[MS-PBEl] Ti4RuFe3 (I4/mmm), ordered I4/mmm structure with 50% unlike-atom pairs (remark: doubtful: it includes the strain energy of another functional's geometry): energy of formation = -0.54 eV per atom
[r2SCAN] Rb2CaSe2O8 (R-3m): energy of formation = -1.68 eV per atom
[HSE06] Ca2Pt2Zn (Immm): energy of formation = -0.94 eV per atom
[PBEsol] CaFe5 (P6/mmm): energy of formation = 0.19 eV per atom
[MACE-MPA-0 (machine-learned potential)] Sr2In2Bi (Cmmm) (remark: doubtful: it relaxed to a cell whose proportions differ from the given one's by over 8%): energy of formation = -0.54 eV per atom
[PBEsol] Ca5Ga2As4 (Cmce): energy of formation = -0.81 eV per atom
[SCAN+rVV10] AgScInAl (Pmmm): energy of formation = -0.39 eV per atom
[r2SCAN+D3(BJ)] C7H5NS5 (P-1): energy of formation = 0.08 eV per atom
[PBEsol] Ti4PbSn (P-6m2): energy of formation = -0.25 eV per atom
[PET-OMAD-S+D3(BJ) (machine-learned potential)] HfSnPt2S8 (C2/m), ordered C2/m structure with 33% unlike-atom pairs: energy of formation = -0.79 eV per atom
[LDA] Sr5Cu (P4/mmm): energy of formation = 0.04 eV per atom
[r2SCAN] Ba2P2O7 (C2/m): energy of formation = -2.97 eV per atom
[r2SCAN] CdSnCu2O4 (Pmm2): energy of formation = -0.86 eV per atom
[r2SCAN] PAs3Te6 (P2_1/m): energy of formation = 0.07 eV per atom
[r2SCAN] YCu2O4 (I41/a): energy of formation = -1.94 eV per atom
[SevenNet-0 (machine-learned potential)] Ca4MgZn3Ge4 (Imm2): energy of formation = -0.53 eV per atom
[PBEsol] Mg2Al (C2/c): energy of formation = 0.03 eV per atom
[mBEEF] Mg4Pd2GaAl (P-6m2) (remark: doubtful: it includes the strain energy of another functional's geometry): energy of formation = -0.59 eV per atom
[LDA] HfZrSiSe6 (P3m1) (remark: doubtful: it includes the strain energy of another functional's geometry): energy of formation = -0.66 eV per atom
[SevenNet-l3i5 (machine-learned potential)] LuNiGa2 (Cmcm): energy of formation = -0.65 eV per atom
[PET-OMat-S (machine-learned potential)] PdCuAuIn (Pmmm): energy of formation = -0.27 eV per atom
[r2SCAN+rVV10] Ag2InBi3 (Amm2) (remark: doubtful: it includes the strain energy of another functional's geometry): energy of formation = 0.14 eV per atom
[WC] PtCu3Al (Imm2) (remark: doubtful: it includes the strain energy of another functional's geometry): energy of formation = -0.36 eV per atom
[r2SCAN+rVV10] WMoSeTe3 (P-6m2): energy of formation = -0.30 eV per atom
[r2SCAN] Ca3ScNP2 (Immm): energy of formation = -1.46 eV per atom
[PBEsol] Ni3Sn2Sb (P4/mmm): energy of formation = 0.00 eV per atom
[LDA] BiSbSe2Te (R-3m) (remark: doubtful: it includes the strain energy of another functional's geometry): energy of formation = -0.23 eV per atom
[PET-OMat-S (machine-learned potential)] Tm2PdPtSb2 (P-4m2): energy of formation = -1.15 eV per atom
[r2SCAN+rVV10] CSe2 (R-3c): energy of formation = 0.68 eV per atom
[MS2] MoTlO4 (Cmmm) (remark: doubtful: it includes the strain energy of another functional's geometry): energy of formation = -1.43 eV per atom
[LDA] CdAu2Ga (P6_3/mmc) (remark: doubtful: it includes the strain energy of another functional's geometry): energy of formation = -0.22 eV per atom
[r2SCAN] Hg2CrAl3O8 (R-3m): energy of formation = -2.28 eV per atom